(10-10) Mg$_3$Y$_3$CuSi$_2$ surface (space group P-62m), film thickness 6.2 Å by GGA-PBEsol => density of states within about 0.2 eV of the Fermi level 0.597 states/eV per atom
(11-20) Zr$_2$Ni$_3$Sn$_2$ surface (space group R3m), film thickness 6.5 Å by HSE (remark: doubtful: it includes the strain energy of another functional's geometry) => surface energy 1.82 J/m²
(110) TiNb$_4$ surface (space group C2/m), film thickness 13.0 Å by r2SCAN+D3(BJ)-ATM => density of states within about 0.2 eV of the Fermi level 1.381 states/eV per atom
(001) Ta$_4$InSe$_4$S$_4$ surface (space group F-43m), film thickness 5.2 Å by HSE => work function 4.50 eV
Sb6SeS5 (space group P1) by OFR2 (remark: doubtful) => density of states within about 0.4 eV of the Fermi level 0.141 states/eV per atom
Mn$_5$Fe$_3$ (space group Cmmm) by r²SCAN => density of states within about 0.4 eV of the Fermi level 0.725 states/eV per atom, spin polarisation near the Fermi level -56.66 %, largest spin moment on one atom 3.789 μB
(001) RuBiAs surface (space group P2$_1$/c), film thickness 9.0 Å by r2SCAN+SOC => work function 4.49 eV
Hf$_2$Ti$_2$VSe$_{10}$ (space group C2/m), 2D form, 1-layer by HSEsol => largest spin moment on one atom 1.724 μB
(100) GeSi$_3$ surface (space group Pmmn), 9.7 Å thick hydrogen-passivated film by HISS => ionization energy 5.22 eV
LaPdRh$_3$Hg (space group R3m) by r²SCAN => density of states within about 0.4 eV of the Fermi level 1.111 states/eV per atom, energy of mixing from LaPd4Hg and LaRh4Hg in the F-43m structure 29.06 meV/atom
wurtzite MgSe (space group P63mc), Sn substituting for Se, 1 in 24 by GGA-PBEsol => net spin moment of the cell 2 μB, largest spin moment on one atom 0.552 μB
Mn3Si (space group Fm-3m), Pd substituting for Si, 1 in 8 by GGA-PBEsol (remark: doubtful) => density of states within about 0.4 eV of the Fermi level 0.986 states/eV per atom, spin polarisation near the Fermi level 63.68 %, net spin moment of the cell 5.068 μB, largest spin moment on one atom 2.186 μB